Computed values

Crystal, Space group, Case, Functional, Remark, Result
HfB2, P6/mmm, "lanthanum diffusing by the vacancy mechanism, Hf-substitutional, in a pair with V_Hf, rich limits at Δμi = 0 or zero vacancy formation energy, whichever is reached first, without other compounds", optB86b-vdW on r²SCAN geometries, the same calculation in r2SCAN missed its lab check; may not be converged with the cell's size; diffusion in real samples may be far faster, "activation energy of diffusion with equilibrium vacancies, Hf-rich 10.99 eV; activation energy of diffusion with equilibrium vacancies, B-rich 7.87 eV"
a-InGaZnO (In:Ga:Zn = 4:1:1), -, "O atom (bonded to 4 In; 2.47 Å from the defect) at interstitial H (charge -1; as H on metal; nearest metals Ga at 1.6 Å, In at 2.8 Å, In at 3.1 Å, In at 3.3 Å and Ga at 3.3 Å)", r2SCAN, such values missed their lab check; a learned potential made the glass; usually not the lowest form at this charge, nuclear quadrupole coupling constant C_Q of ¹⁷O 3.04 MHz; asymmetry parameter η of the electric field gradient tensor 0.32
"non-crystalline Si2N2O with functional groups at areal densities of 1.7 nm⁻² (NH2), 3.4 nm⁻² (OH) and 3.4 nm⁻² (NH)", -, "etch step (*O)Si(OH)3 + H2O(g) + H2O(g) → *OH + H2O(g) + Si(OH)4(g) (H2O breaking the last Si-O back bond, with a second H2O as the proton's relay; once the site has reacted with 2 H2O), scission of the 1.68 Å bond at the Si with starting Si-O bonds of 1.62, 1.63, 1.63 and 1.68 Å, in-plane cell area 1.18 nm²", r²SCAN+rVV10, "one patch of a glass that a learned potential made; one site of one small amorphous model; the surface is metastable, as it has a lower form", "slab HOMO energy vs. vacuum before the reaction step -5.47 eV; slab conduction band minimum (CBM) including surface states, relative to vacuum, before reaction -1.11 eV"
La-for-Si substitution in amorphous HfO2 and amorphous SiO2 sandwiched between TiN(001) electrodes with 1.7 extra O per nm², -, "3.5 Å from the electrode's outer plane at interface 2 (with the amorphous SiO2), in the amorphous SiO2, at a site bonded to 4 O, 8.6×10¹³ per cm²", PBEsol, one site in one model; the defect moves or rebonds away from this site; includes another atom's leaving its site; not checked against measurements, formation energy at the electrode's Fermi level (against double hcp La and Si) -0.91 eV
clean (110) surface of GaAs following HBr adsorption to a coverage of 8.9 molecules/nm², -, A = 1.35 nm² per surface cell, r²SCAN+rVV10, "a rebuilt layer, which a real surface needn't reach; from a provisional projection", "mean ICOHP of the intact Ga–As back bonds before modification, for surface Ga bonded to 1 Br of the added atoms -5.12 eV; mean ICOHP of remaining gallium–arsenic back bonds after the modification at surface Ga attached to 1 added Br -4.97 eV"
alpha-Al2O3, R-3c, "ruthenium replacing aluminum (Ru_{Al}), charge 0, spin 1/2, about C3 symmetry, nucleus: Ru with 6 O at 2.00 to 2.03 Å, part of the defect and with the most spin", HSE06, "transition-metal guests' couplings missed their lab check; the orbital term is left out, and may be large", isotropic HFCC of ¹⁰¹Ru 75.4 MHz; axial HFC constant b for Ru-101 (A_parallel = a + 2b) -34.4 MHz
InAl7N8, Cm, "vanadium (V, which isn't a vacancy) on Al's site, an ordered alloy, on the 4b site with 4 N neighbours at a mean 1.90 Å, with the pure elements as reservoirs", rev-vdW-DF2 with HSE06 band edges, not checked against measurements, formation energy with the Fermi level at midgap 1.96 eV; equilibrium charge state for a mid-gap Fermi level 1 e
amorphous In-Ga-Zn oxide (In:Ga:Zn = 1:3:2), -, "O atom (neighbours Zn at 1.92 Å (which has 4 O), Zn at 1.93 Å (4 O), In at 2.05 Å (6 O)), defect-free, quenched sample 6, 1 eV broadening, energy scale calibrated to ZnO's measured peak", LAK with a full core hole on r²SCAN geometries, such values missed their lab check; a learned potential made the glass, "onset energy of the oxygen K-edge NEXAFS spectrum at the 0.25 Mb level 531.52 eV; O K-edge XAS intensity-weighted average energy (IWAE, 528–548 eV) 538.14 eV; energy of the 1st of 3 peaks in the oxygen K-edge X-ray absorption spectrum 534.2 eV; energy position of oxygen K-edge XANES peak 2 of 3 538.7 eV; O K-edge absorption peak energy (3rd of 3 peaks) 540.4 eV"
the reaction CoCp(CO)2* → Co(cyclo[CCHCHCHCH])(CO)2* + H* on Si-terminated CoSi2(111) precovered with 6.1 Co per nm², -, 1.49 nm² cell, RPBE//rev-vdW-DF2, -, "ETS − E(gas-phase reactant) -0.71 eV; TS energy shift, covered minus clean surface, gas-referenced -1.78 eV"
H on 1L 1T-HfSe2 (one adsorbed atom), -, -, r²SCAN+rVV10, may depend on the cell and k-mesh, "shortest distance to an Se atom at the transition state of the lowest-barrier hop 1.88 Å; adatom height at the transition state of the easiest hop, relative to the clean surface's outermost atom 0.07 Å; net Bader charge at the saddle point of the lowest-energy hopping path -0.06 e; Hirshfeld spin moment (absolute value) of the diffusing adatom at the top of the lowest hopping barrier 0.00 μB"
Ta2C, P-3m1, interstitial Ti, r2SCAN, -, partial charge on titanium from Bader analysis 0.12 e; local magnetic moment on Ti 0 μB; defect relaxation volume 19.1 Å3; shortest Ti-Ta interatomic distance 2.39 Å; shortest Ti-C interatomic distance 2.39 Å
fourth transition state in the aqueous cleavage of the Si-N bond of Si(OH)3-NHSiH3 (a cluster model of silicon nitride) by water, -, "4 further explicit waters, in pure water, associative path; at this point: Si-N breaks", ωB97M-V/SMD//B3LYP-D4, -, Wiberg bond index of the Si–N bond to the leaving group 0.22; net atomic charge of the silicon centre from intrinsic atomic orbitals 1.88 e; IAO charge on the leaving N -0.96 e
bare Ir(111), -, "ordered monolayer of the carboxylic acid C9H18O2 (R-COOH → RCOO* + ½ H2, R = octyl), 5.24 molecules per nm², 1 per cell", optB88-vdW on rev-vdW-DF2 geometries, not checked against measurements; noisy by about 0.05 eV, work function of the bare surface 5.77 eV
SiC, P63mc, "recoil event initiated on the silicon sublattice, 4H structure, one of the nonequivalent lattice sites, 4-fold coordinated by C, 192-atom simulation cell, T = 0 K, initial velocity along [1 -0.61 -0.39 0.7] at 33° to a nearest-neighbor direction, aimed 0.7 Å wide of the Si atom 3.0 Å ahead", r²SCAN molecular dynamics, not checked against measurements, "threshold displacement energy for any permanent damage 77.5 eV; Ed (Frenkel defect, not necessarily of the primary knock-on atom) 84.8 eV"
amorphous In-Ga-Zn oxide (In:Ga:Zn = 1:3:6), -, "O atom (bonded to 1 In, 1 Ga and 2 Zn; 3.11 Å from the defect) at an O vacancy (charge 0; the missing O was bonded to 3 In and 1 Zn; nearest metals In at 2.0 Å, Zn at 2.4 Å, In at 2.5 Å, In at 2.5 Å and In at 3.0 Å)", HSE06 on r²SCAN geometries, such values missed their lab check; a learned potential made the glass; it may ionize in a larger cell, nuclear quadrupole coupling constant C_Q of ¹⁷O -2.29 MHz
clean (100) surface of TiN, -, "one impact of a neutral 50 eV Ar atom, incident at 75° from the normal, on a line that passes 1.24 Å from N at the top and 1.97 Å from Ti 0.2 Å below the top, slab at 0 K, depths below the host's highest atom, negative above it", r²SCAN molecular dynamics, "one trajectory, not a mean", kinetic energy of the impinging particle at a simulation time of 0.8 fs 50.02 eV; kinetic energy of the impinging particle at a simulation time of 5 fs 50.01 eV; kinetic energy of the impinging particle at a simulation time of 9.2 fs 50.01 eV; kinetic energy of the impinging particle at a simulation time of 13.4 fs 49.97 eV; kinetic energy of the impinging particle at a simulation time of 17.6 fs 49.96 eV; kinetic energy of the impinging particle at a simulation time of 21.8 fs 49.96 eV
GaP, -, "complex formed by a missing phosphorus atom and interstitial hydrogen (v_{P}–H_{i}), spin-1/2 center with charge -1, near-Cs symmetry", PBEsol on HSE06 geometries, -, total net spin on gallium atoms 0.54 electrons; total net spin on hydrogen atoms 0.08 electrons; total net spin on phosphorus atoms 0.38 electrons
ZnO, -, "complex formed by indium replacing zinc and sodium replacing zinc (In_{Zn}–Na_{Zn}), charge 0, atom: O with 2 Zn at 1.95 Å, 1 In at 2.02 Å and 1 Na at 2.21 Å, 2.0 Å from the defect", HSE06 ΔSCF on r²SCAN geometries, such values missed their lab check, O 1s BE shift vs. pristine crystal -0.08 eV
amorphous-phase In2O3, -, "O atom (bonded to 3 In at 2.00 to 2.12 Å), defect-free, melt-quenched sample 5", r2SCAN, such values missed their lab check; a learned potential made the glass, nuclear quadrupole coupling constant C_Q of ¹⁷O 5.81 MHz; asymmetry parameter η of the electric field gradient tensor 0.43
"zinc-blende ZnS(110), with one H2S for each top Zn, a third of them split into SH and H", -, "etch step *Zn + *SH + HCl(g) → *Zn-Cl + H2S(g) (HCl turning SH into H2S), 1.22 nm² cell", HSE06-D3(BJ)//r²SCAN+rVV10, not checked against measurements; includes a rearrangement after desorption; the product is barely a minimum; the reference surface relaxed to a lower form, energy of the desorbed gaseous product relative to its adsorbed state -0.42 eV
Mo substituting for Cu at the Σ5 (310)[001] symmetric tilt grain boundary in θ-CuAl2, -, areal solute density 1.1 atoms/nm², r²SCAN + Landauer transport, "this method missed its lab check on pure metals' clean boundaries; may include another fault beside the boundary; a lower, rearranged form isn't counted; may not be converged", solute-induced increase in specific grain boundary resistance 0.321 fΩ m²; area-normalized resistance 0.823 fΩ m²; electron reflection coefficient R (mean) 43.2 %; area-normalized Landauer conductance 0.5255 ×10¹⁵ S/m²
2H-WS2, -, "complex formed by tantalum replacing tungsten and interstitial hydrogen (Ta_{W}–H_{i}), 2H polytype, at the measured lattice, charge 0, atom: Ta with 1 H at 1.91 Å and 6 S at 2.42 to 2.47 Å, part of the defect", r2SCAN, -, QTAIM atomic charge of Ta in the ground state 1.76 e
diffusion of the pair of substitutional Sb and a vacancy on Si sites along the (110) twin boundary in MnP-type NiSi, -, -, RPBE, not checked against measurements, "ΔEm ([001]) 2.02 eV; ΔEm ([1-10]) 2.02 eV; lowest activation energy for migration along the boundary minus that in the bulk 0.64 eV; migration barrier in the easiest direction minus the bulk's, plus the segregation energy -0.16 eV"
"(2×2)-O/Ru(0001), 0.25 ML in hcp hollow sites", -, "band of the antisymmetric C-H stretch of CH3 bonded to N (the highest in wavenumber of 3 such; 9 modes per cell) at the reacting site after the step Hf(NMe2)4 → Hf(NMe2)3* + NMe2*, A_cell = 1.0 nm²", r²SCAN+rVV10, the product may have lower forms, d_avg of the bonds involved in the stretching mode 1.094 Å; Cartesian IFC between the bonded atoms in the bond direction 29.4 eV/Å²
a-InGaZnO (In:Ga:Zn = 1:1:4), -, "12 Ga atoms, defect-free, melt-quenched sample 6", r2SCAN, not checked against measurements; a learned potential made the glass, "site-to-site standard deviation of the initial-state gallium 1s core-level shift 0.22 eV; minimum initial-state Ga 1s binding energy shift relative to the mean -0.41 eV; ΔBE_max(Ga 1s) (initial-state approximation, referenced to the site average) 0.26 eV"
gas-phase oxygen transfer Mo(EtCp)2 + N2O → MoO(EtCp)2 + N2, -, -, transition-state theory with Eckart tunneling on ωB97M-V//ωB97X-D3(BJ), "this method missed its lab check on rates; in ωB97M-V at 300 °C it's limited by collisions, so only an upper bound; needs a change of spin, so may be far slower; another path, which needs no crossing of spins, may set the rate; overstated, as the saddle lies below the reactants; a far lower saddle may exist", "log10 k_HPL (singlet pathway, T = 100 °C, k in cm³/molecule/s) -9.4; log10 k_HPL (singlet pathway, T = 200 °C, k in cm³/molecule/s) -9.4; log10 k_HPL (singlet pathway, T = 300 °C, k in cm³/molecule/s) -9.4; log10 k_HPL (singlet pathway, T = 400 °C, k in cm³/molecule/s) -9.7"
H-Ge(111) surface with each top Ge atom singly terminated, -, "etch step (*Ge)SiF3 + HF(g) + H2O(g) → *GeH + H2O(g) + SiF4(g) (HF breaking the last Si-Ge back bond, with H2O as the proton's relay), 1.25 nm² slab model", transition-state theory on r²SCAN+rVV10, this method missed its lab check on barriers; other bonds change too, "log10 of the forward rate constant (s⁻¹) at 25 °C, starting from the adsorbed reactant -3.7; log10 of the forward rate constant (s⁻¹) at 250 °C, starting from the adsorbed reactant 2.5; log10 of the forward rate constant (s⁻¹) at 600 °C, starting from the adsorbed reactant 5.8"
the gas-phase dissociative ionization e⁻ + BMe3(thf) → BMe3⁺ + THF + 2 e⁻, -, thf: tetrahydrofuran, PBE0-D3(BJ)//ωB97X-D3(BJ), not checked against measurements, thermochemical threshold at 0 K 9.85 eV
amorphous In-Zn oxide (In:Zn = 2:1), -, "Zn atom (neighbours O at 1.92, 1.93, 1.93 and 2.25 Å; nearest metal In at 3.23 Å; 2.86 Å from the defect) at interstitial H (charge +1; as a hydroxyl; nearest metals In at 2.5 Å, In at 2.6 Å, Zn at 2.7 Å, In at 2.8 Å and Zn at 2.9 Å)", HSE06 on r²SCAN geometries, such values missed their lab check; a learned potential made the glass, zinc-67 quadrupolar coupling C_Q 36.4 MHz; asymmetry parameter η of the electric field gradient tensor 0.35
gaseous Nb(NtBu)(NEt2), -, name: (tert-butylimido)(diethylamido)niobium, G0W0@ωB97X-D3(BJ)//ωB97X-D3(BJ), not checked against measurements; a ground state's spin is unsure, "electron binding energy of occupied level 7, numbered downward from the highest with degenerate levels taken together 11.8 eV; electron binding energy of occupied level 8, numbered downward from the highest with degenerate levels taken together 11.9 eV; electron binding energy of occupied level 9, numbered downward from the highest with degenerate levels taken together 12.1 eV; electron binding energy of occupied level 10, numbered downward from the highest with degenerate levels taken together 12.5 eV; electron binding energy of occupied level 11, numbered downward from the highest with degenerate levels taken together 12.9 eV; electron binding energy of occupied level 12, numbered downward from the highest with degenerate levels taken together 13.3 eV"
gas-phase oxidative addition NbHCp2 + HI → NbH2Cp2I, -, -, ωB97X-D3(BJ), -, "ΔrS(298 K, 1 bar) -177.3 J/(mol K); ΣZPE(products) − ΣZPE(reactants) 20.3 kJ mol⁻¹"
reaction HCOOH* + F* → HCOO* + HF* on the Pt(111) surface, -, -, harmonic transition-state theory on rev-vdW-DF2, this method missed its lab check on barriers, "common logarithm of the rate constant of the back reaction in s⁻¹ per site, at 300 °C and unit coverages 6.4"